Calculations on a t-Hf$_{0.5}$Zr$_{0.5}$O$_{2}$ (112) slab in vacuum (P42/nmc, 8 cation layers) ((hkl) in the 3.6 × 3.6 × 5.2 Å cell setting, Hf/Zr ordered in alternate planes, in-plane ε$_{xx}$ = ε$_{yy}$ = +1.5%, no adsorbates) with one-shot HSE06 on r2SCAN+rVV10 orbitals and geometries (remark: not checked against measurements; it may have no barrier to the lower form; only metastable; the k-mesh can miss a band edge) yield an electron affinity (EA) based on the bulk conduction band edge, averaged over the top and bottom surfaces of 1.90 eV.